GGA-PBEsol run on In₄Ir₆Sc₃Zr (Pm) finished: average DOS within approximately ±0.4 eV of the Fermi level = 0.581 states/eV per atom, energy of mixing ΔE_mix (reference states: Sc₂Ir₃In₂ and Zr₂Ir₃In₂, both in space group R3m) = 3.930 meV atom⁻¹
r2SCAN+SOC run on LaBaTe₂ (P4/mmm) finished: average DOS within approximately ±0.4 eV of the Fermi level = 0.578 states/eV per atom
N12 run on VMoW₂S₈ (Imm2) (remark: doubtful) finished: average DOS within approximately ±0.4 eV of the Fermi level = 0.284 states/eV per atom
HSE03 run on h-ditungsten trinitride, F substituting for N (F_N) (6-fold site), 4.17% F-doped finished: average DOS within approximately ±0.4 eV of the Fermi level = 0.265 states/eV per atom
HSE12 run on Ga₆ScY₂ (P3̄1m), neutral Ga-on-Sc antisite defect (Ga_Sc), 54-atom supercell finished: average DOS within approximately ±0.4 eV of the Fermi level = 0.305 states/eV per atom
LDA run on WNb₂Se₂Te₄ (P3m1) finished: average DOS within approximately ±0.4 eV of the Fermi level = 0.634 states/eV per atom
HSE run on L12 Co₃Ta, Ag substituting for Co (Ag_Co), 1 out of 24 finished: average DOS within approximately ±0.4 eV of the Fermi level = 0.396 states/eV per atom
GAM run on ZnCu₂O₄ (R3m), neutral O vacancy (V_O) (site 2 of 4), 28-atom supercell finished: average DOS within approximately ±0.4 eV of the Fermi level = 0.647 states/eV per atom